First-principles data

When the Au_Ru defect in orthorhombic ruthenium diboride (1 out of 8) is calculated with DFT-r2SCAN, the density of states within about 0.4 eV of the Fermi energy is 0.330 states/eV per atom.
When the (11-20) surface of CdHgS2 [P3m1] (8.4 Å film) is calculated with DFT-PBE, the mean nearest-neighbour distance is 2.509 angstrom, the separation of the film's two opposite outermost atomic planes is 6.660 angstrom and the closest atom–atom distance is 2.467 angstrom.
When the Sb_Sn defect (site 2 of 2) in orthorhombic Sn₃GeO₈ [Immm] (1 out of 6) is calculated with r2SCAN+rVV10 (remark: doubtful: it includes the strain energy of another functional's geometry), the energy of substitution is 2.02 eV.
We ran DFT-PBE on a two-dimensional structure of boron nitride and found that its average in-plane Young's modulus of the sheet is 275.2 N/m.
When rhombohedral WSiC₂ [R3m] is calculated with DFT-PBE, the lowest zone-center optical phonon frequency (negative if imaginary) is 136.5 cm^-1.
When a two-dimensional structure of monoclinic BiSbSeTe₂ [Pm] (2-layer-thick film) is calculated with PBE+D3(BJ), the cleavage energy Ecl is 0.43 J m-2.
When a (001)-oriented tetragonal lithium aluminate surface [P4₁2₁2] (film 6.3 angstroms in thickness) is calculated with WC, the E_vac − E_CBM is 2.52 eV.
We ran DFT-r2SCAN on tetragonal calcium oxide [I4/mmm] (biaxially strained by +3% in the (001) plane) and found that its calculated width of the largest electronic gap close to EF is 3.999 eV and its calculated ε(lowest unoccupied) − ε(highest occupied) is 3.999 eV. Measurements on unstrained CaO (Fm-3m) find a band gap of 7.03 eV.
When spinel lithium zinc niobate is calculated with DFT-PBE, the calculated width of the largest electronic gap close to EF is 2.946 eV and the calculated ε(lowest unoccupied) − ε(highest occupied) is 2.946 eV.
When tetragonal K₅Sr₂Bi₃ [I4/mmm] is calculated with DFT-PBEsol (remark: without LO-TO splitting), the highest phonon wavenumber at q = 0 (without LO–TO splitting) is 127 cm^-1.
When a two-dimensional structure of 1T-tin disulfide (5-layer-thick film) is calculated with PBE+D3, the ionisation energy is 6.71 eV. When SnS2 (P-3m1) is measured, the ionisation energy is 6.44 eV (single crystal, 300 K, slight surface contamination, possible band bending, XPS).
We ran DFT-HSE06 on a (11-20)-oriented trigonal Ga₂AlBAs₄ surface [P3m1] (film 9.6 angstroms in thickness) and found that its calculated energy band gap is 1.54 eV.
When trigonal Y₃TiCd₅Si₆ [P31m] is calculated with DFT-PBEsol, the formation energy per atom is -0.28 eV/atom.
We ran MS2 on rhombohedral BiFe₂AlO₆ [R3] and found that its maximum spin magnetic moment on a single atom is 3.942 μ_B.
We ran DFT-PBE on tetragonal Rb₂TaNbO₆ [I4mm] and found that its volume is 17.0 Å³/atom.
When a neutral Ge-on-C antisite in Ge2SiC [P3m1] (36-atom cell) is calculated with DFT-PBE, the density of states within about 0.4 eV of the Fermi energy is 0.144 states/eV per atom.
We ran PET-MAD-S 1.6 (machine-learned potential) on cubic In₄P₃Sb [P-43m] and found that its calculated Vickers hardness (empirical relation) is 3.981 GPa, its polycrystalline longitudinal elastic wave velocity vl is 4.316 km/s, its polycrystalline transverse sound velocity is 2.290 km/s and its Debye temperature from elastic constants is 251.4 K.
We ran HSE06@PBE on the (10-10) surface of α-quartz SiO2 [P3121] (7.2 Å film) and found that its calculated energy band gap is 3.90 eV. In the lab, bulk SiO2 (quartz, P3121) shows a band gap of 9.0 eV (approximate).
We ran DFT-PBEsol on the neutral Sn_Cd defect in orthorhombic In₂CdSnO₄ [Pmm2] (relative to the pure elements, supercell of 32 atoms) and found that its defect formation energy is -0.02 eV.
We ran DFT-PBE on a (001)-oriented orthorhombic iron diantimonide surface [Pnnm] (film 8.3 angstroms in thickness) and found that its density of states within about 0.2 eV of the Fermi energy is 0.917 states/eV per atom, its electron spin polarization in an energy window around EF is -36.36 % and its maximum spin magnetic moment on a single atom is 2.291 μ_B.
We ran revTPSS on orthorhombic PbGeCl₄ [Pmn2₁] (remark: doubtful: it includes the strain energy of another functional's geometry) and found that its formation energy per atom is -0.96 eV/atom.
We ran SevenNet-0 (machine-learned potential) on the Al_Ga defect in A15 Nb₃Ga (1 out of 8) and found that its energy of substitution is -0.04 eV.
We ran PBE+D3(BJ) on a two-dimensional structure of monoclinic HfZrTiSe₆ [Cm] (2-layer-thick film) and found that its mean nearest-neighbour distance is 2.611 angstrom, its separation of the outermost nuclei along the surface normal is 9.276 angstrom and its mean interlayer d-spacing is 6.020 angstrom.
We ran vdW-DF2 on the (101) surface of Ni2B [I4/mcm] (8.0 Å film) and found that its work function is 4.89 eV.
We ran r2SCAN+rVV10 on the (111) surface of L12 Fe3Ga [Pm-3m] (4.2 Å film) and found that its magnetic moment is 1.98 μB/atom.
When orthorhombic Ca₂PdCd [Amm2] is calculated with PET-OMat-S (machine-learned potential), the arithmetic mean of the Voigt and Reuss shear moduli is 15.75 GPa, the VRH Young's modulus is 41.19 GPa, the VRH Poisson's ratio is 0.308, the polycrystalline longitudinal elastic wave velocity vl is 3.514 km/s, the polycrystalline transverse sound velocity is 1.852 km/s and the Debye temperature from elastic constants is 205.4 K.
We ran rSCAN on the As_Si defect (site 1 of 3) in rhombohedral GeSi₇ [R3] (-1.5% equibiaxial strain in (0001) ∥ cubic {111}, replacing 1 in every 28) (remark: doubtful: it includes the strain energy of another functional's geometry) and found that its energy of substitution is 0.12 eV.
We ran PBE+D3(BJ) on monoclinic Sb₄S₄BrI₃ [Pm] and found that its a-axis lattice constant is 8.389 angstrom, its b-axis length is 4.026 angstrom and its c is 10.02 angstrom.
When the Zn_Fe defect in orthorhombic iron(III) niobate [F222] (1 out of 8) is calculated with PBEsol+U, the net μ_spin per cell is 4 μ_B and the maximum spin magnetic moment on a single atom is 4.071 μ_B.
When Cu substituting for Mg in Mg2Pb [Fm-3m] (1 in 16) is calculated with DFT-r2SCAN (remark: doubtful), the energy of substitution is 1.17 eV.
When a (100)-oriented tetragonal LaPd₂Ge₂ surface [I4/mmm] (film 8.8 angstroms in thickness) is calculated with PBEsol+SOC (remark: doubtful: it includes the strain energy of another functional's geometry), the γ_surf is 1.31 J m-2.
When a (110)-oriented orthorhombic IrNiSi₂ surface [Pmm2] (film 8.9 angstroms in thickness) is calculated with DFT-PBE (remark: doubtful: it includes the strain energy of another functional's geometry), the γ_surf is 1.01 J m-2.